Simulation summary

Crystal; System; Functional; Remark; Result
an extra F atom in amorphous Ti37Al27C36; in one cell, at the highest saddle of the easiest endless path, with nearby atoms Al 1.73, Ti 2.01, Al 2.54 Å away, without zero-point energy; RPBE on rescaled r2SCAN geometries; "not checked against measurements; a cell of the glass isn't fully settled; for H in metallic glasses such barriers are mostly above the measured ones; a learned potential made the glass"; "per-atom activation energy of the permeation coefficient with F₂ gas as the reference state -2.03 eV; diffusion activation energy E_D 1.49 eV"
additional H atom in a-Ir₄₅Ta₅₅; not ZPE-corrected, mean across cells; RPBE on rescaled r2SCAN geometries; "the same calculation in r2SCAN missed its lab check on diffusion barriers; for H in metallic glasses such barriers are mostly above the measured ones; a learned potential made the glass"; "per-atom activation energy of the permeation coefficient with H₂ gas as the reference state 0.63 eV; diffusion activation energy E_D 0.89 eV"
additional O atom in a-TiSi; not ZPE-corrected, mean across cells; RPBE on rescaled r2SCAN geometries; "not checked against measurements; for H in metallic glasses such barriers are mostly above the measured ones; a learned potential made the glass"; activation energy for permeation per atom relative to triplet O₂ gas -1.52 eV
additional C atom in a-Ru₅₀Ta₅₀; in one cell, at the highest saddle of the easiest endless path, with nearby atoms Ru 2.01, Ta 2.09, Ta 2.10, Ta 2.12, Ru 2.31 Å away, without zero-point energy; PBEsol on rescaled r2SCAN geometries; "not checked against measurements; for H in metallic glasses such barriers are mostly above the measured ones; a learned potential made the glass"; "activation energy of permeation (per atom, from diamond) 1.03 eV; diffusion activation energy E_D 2.06 eV"